DFT results

Within PET-OMat-S (machine-learned potential), tetragonal Cu₂GaAlTe₄ (I4̄) is found to have an E_f of -0.3 eV atom⁻¹.

triclinic ZrW₃O₈ (P1) was studied in PBE (remark: doubtful: it includes the strain energy of another functional's geometry), where its E_f equals -2.0 eV atom⁻¹.

Within SevenNet-l3i5 (machine-learned potential), LiNbO3-type ZnSnO3 (R3c) is found to have an E_f of -1.5 eV atom⁻¹.

tetragonal TaSi₃Ge₄ (P4̄m2) was studied in MACE-MPA-0 (machine-learned potential), where its E_f equals 0.3 eV atom⁻¹.

Within LDA, orthorhombic Ge₂BiGa₃Se₈ (C222) is found to have an E_f of -0.2 eV atom⁻¹.

HoCr4Al8 (I4/mmm) was studied in PBE, where its E_f equals -0.2 eV atom⁻¹.

cubic PbSbO₃ (Pm3̄m) was studied in r2SCAN, where its E_f equals -1.2 eV atom⁻¹.

Within rev-vdW-DF2, monoclinic Al₃As₂Sb (P2/m) (remark: doubtful: it includes the strain energy of another functional's geometry) is found to have an E_f of -0.1 eV atom⁻¹.

Within LDA, orthorhombic PbGeO₄ (Cmmm) is found to have an E_f of -1.5 eV atom⁻¹.

Pb3Si5C4Ge4 (Pm) was studied in PBE (remark: doubtful: it includes the strain energy of another functional's geometry), where its E_f equals 0.5 eV atom⁻¹.

Within PBEsol, rhombohedral SnRuAs₂ (R3m) is found to have an E_f of 0.2 eV atom⁻¹.

AgCuSn2 (P-3m1) was studied in SevenNet-0 (machine-learned potential), where its E_f equals 0.0 eV atom⁻¹.

Ca2SnO4 (P21/c) was studied in r2SCAN, where its E_f equals -2.6 eV atom⁻¹.

Within r2SCAN, tetragonal La₂ScAlO₆ (I4/m) is found to have an E_f of -3.8 eV atom⁻¹.

Within LDA, hexagonal HfSiC₂ (P6₃mc) is found to have an E_f of 0.0 eV atom⁻¹.

tetragonal HfNb₄N₅ (I4/m) was studied in PET-OMAD-S (machine-learned potential), where its E_f equals -1.4 eV atom⁻¹.

Within PET-OMat-S (machine-learned potential), orthorhombic GaAlSb₂ (Ima2) is found to have an E_f of -0.1 eV atom⁻¹.

Cs2IBr (P4/mmm) was studied in RPBE (remark: doubtful: it includes the strain energy of another functional's geometry), where its E_f equals -1.6 eV atom⁻¹.

Within rev-vdW-DF2, rhombohedral Mn₂BiBr (R3m) is found to have an E_f of 0.1 eV atom⁻¹.

tetragonal HfNiSi₂ (P4/mmm) was studied in PBE, where its E_f equals -0.4 eV atom⁻¹.

Within LAK, trigonal Y₃Al₂InN₆ (P31m) is found to have an E_f of -1.3 eV atom⁻¹.

Within PBEsol, monoclinic SnZn₃O₄ (Cm) is found to have an E_f of -1.3 eV atom⁻¹.

rhombohedral CrWMoC₂ (R3m) was studied in PET-OMat-S (machine-learned potential), where its E_f equals 0.0 eV atom⁻¹.

Within SevenNet-l3i5 (machine-learned potential), LiMnAs (P4/nmm) is found to have an E_f of -0.5 eV atom⁻¹.

When CoAl (ξ) is measured, the formation enthalpy is -110 kJ/mol. Within PET-OMat-S (machine-learned potential), hexagonal cobalt aluminide (CoAl) (P6̄m2) is found to have an E_f of -0.3 eV atom⁻¹.

tetragonal Rb₂Ca₂AsSb (P4mm) was studied in MACE-MPA-0 (machine-learned potential), where its E_f equals -0.8 eV atom⁻¹.

Within revPBE, rhombohedral LiNbS₃ (R3c) (remark: doubtful: it includes the strain energy of another functional's geometry) is found to have an E_f of -0.9 eV atom⁻¹.

Within PBE, tetragonal Pb₂HfSnO₆ (P4/mmm) is found to have an E_f of -1.9 eV atom⁻¹.

rhombohedral LuGa₂AlO₆ (R3) (R3 order with 54% unlike pairs) was studied in PBE, where its E_f equals -2.5 eV atom⁻¹.

Within PET-OMat-S (machine-learned potential), CoPt4Pd3Si8 (Pm) is found to have an E_f of -0.6 eV atom⁻¹.

Within PBEsol, PbHfO3 (P4mm) is found to have an E_f of -2.7 eV atom⁻¹.

HfTi3C2N2 (Pmm2) was studied in PBE (remark: doubtful: it includes the strain energy of another functional's geometry), where its E_f equals -1.5 eV atom⁻¹.